Computed values

## Br6GaGe2I (P-1)
r2SCAN+D4 results
density: 4.05 g/cm^3
E_hull (compound itself excluded from the hull): 13 meV/atom

## MnCrI4 (P-1)
r2SCAN+U results
max. atomic moment: 4.62 Bohr magnetons
magnetization: 0.00 T
FM stabilisation energy against the most favourable competing order: -1 meV per magnetic atom

## FeLiMnO4 (Imma)
DFT (PBE) results
net spin moment: 0.29 Bohr magnetons per atom

## C2N2O2Sr (P1)
a learned potential, which relaxed it where DFT didn't results
MLFF-relaxed volume: 12.08 Å³/atom
formation energy ΔEf predicted by a machine-learned interatomic potential (MLIP) for its own relaxed structure: -1.296 eV atom⁻¹
ML-potential energy above competing phases at the potential's own optimised structure: 106 meV/atom

## Cs2F6KSc (Fm-3m)
DFT (r2SCAN) results
optical dielectric constant calculated with r2SCAN: 2.22

## Li4SeS2 (P4mm)
DFT (r2SCAN) results
density: 2.09 g/cm^3
E_hull (compound itself excluded from the hull): 121 meV/atom
energy of cohesion: 3.28 eV atom⁻¹

## NaO2Ta (R3m)
DFT (r2SCAN) results
density: 8.96 g/cm^3
E_hull (compound itself excluded from the hull): 41 meV/atom
energy of cohesion: 6.09 eV atom⁻¹

## BaN2O3SrZr2 (P4mm)
DFT (r2SCAN) results
density: 5.60 g/cm^3
E_hull (compound itself excluded from the hull): 15 meV/atom
energy of cohesion: 6.39 eV atom⁻¹

## BBeP2 (I-42d)
DFT (r2SCAN) results
ΔHf: -0.18 eV atom⁻¹

## CoO2Rb (Ama2), transition: Néel
r2SCAN linear response results
linear-response Curie–Weiss temperature ΘCW: -658 K
width of the magnon spectrum calculated by linear response: 130 meV
spin-wave velocity vsw from linear-response theory: 47.2 km/s

## ordered CsBa0.5Ca0.5Cl3 (Fm-3m)
r2SCAN0 results
net spin moment: 0.00 Bohr magnetons per atom

## Ac2MnO6Pb (P21/c)
hybrid DFT (HSE06) results
net spin moment: 0.00 Bohr magnetons per atom

## Cs3CrF5 (P4/mbm)
r2SCAN+U results
density: 4.39 g/cm^3
E_hull (compound itself excluded from the hull): 64 meV/atom

## KBF4 (F-43m)
hybrid DFT (HSE06) results
calculated smallest valence-to-conduction band separation at the same k-point: 9.16 eV
density: 2.14 g/cm^3
E_hull (compound itself excluded from the hull): 48 meV/atom
lab value: KBF4 (avogadrite, Pnma): density 2.5 g/cm³

## CsCuTe4 (P21/c)
r2SCAN+rVV10 results
volume: 35.4 Å³/atom

## WC-type ZrS (P-6m2), no spin
DFT (r2SCAN) results
density: 5.72 g/cm^3
energy of cohesion: 6.18 eV atom⁻¹
DOS(EF): 0.07 per eV per atom